First-principles data

[CAM-B3LYP] Sr2ZrO2S2 (I4/mmm): strong optical absorption onset E_onset at 10 μm⁻¹ = 6.536 eV, 589 nm reflectivity = 10.70 %, n(589 nm) = 1.972, absorption index k at 589 nm = 0.000, n(193 nm) = 2.554, absorption index k at 193 nm = 0.057
[N12] Ga2Al3P5 (Cm), -1.5% uniaxial deformation along [100]: strong optical absorption onset E_onset at 10 μm⁻¹ = 3.166 eV, 589 nm reflectivity = 28.82 %, n(589 nm) = 3.318, absorption index k at 589 nm = 0.000, n(193 nm) = 1.327, absorption index k at 193 nm = 2.852
[HSE06] Mg2Hg5S5Se2 (Cm): strong optical absorption onset E_onset at 10 μm⁻¹ = 2.275 eV, 589 nm reflectivity = 22.21 %, n(589 nm) = 2.713, absorption index k at 589 nm = 0.405, n(193 nm) = 2.289, absorption index k at 193 nm = 1.069
[MS-PBEl] SnGe2SiSe8 (P-4) (remark: doubtful: it relaxed to a cell whose proportions differ from the given one's by over 8%): strong optical absorption onset E_onset at 10 μm⁻¹ = 2.486 eV, 589 nm reflectivity = 25.32 %, n(589 nm) = 3.026, absorption index k at 589 nm = 0.008, n(193 nm) = 1.656, absorption index k at 193 nm = 1.767
[r²SCAN] Zn2LiGaSe4 (Amm2): strong optical absorption onset E_onset at 10 μm⁻¹ = 2.783 eV, 589 nm reflectivity = 21.84 %, n(589 nm) = 2.750, absorption index k at 589 nm = 0.106, n(193 nm) = 2.208, absorption index k at 193 nm = 1.832
[r²SCAN] Hg2Mg2S3Te (Cm): strong optical absorption onset E_onset at 10 μm⁻¹ = 2.257 eV, 589 nm reflectivity = 22.33 %, n(589 nm) = 2.729, absorption index k at 589 nm = 0.387, n(193 nm) = 2.248, absorption index k at 193 nm = 1.573
[r²SCAN] NaScW2O8 (P-3m1), with the lattice vectors of NaAlW2O8: strong optical absorption onset E_onset at 10 μm⁻¹ = 4.895 eV, 589 nm reflectivity = 11.70 %, n(589 nm) = 2.039, absorption index k at 589 nm = 0.000, n(193 nm) = 2.090, absorption index k at 193 nm = 1.173
[LAK] Ge2SeS3 (Pmc2_1) (remark: doubtful: so small a gap may close between the k-points): strong optical absorption onset E_onset at 10 μm⁻¹ = 1.703 eV, 589 nm reflectivity = 37.76 %, n(589 nm) = 3.886, absorption index k at 589 nm = 1.050, n(193 nm) = 1.558, absorption index k at 193 nm = 2.146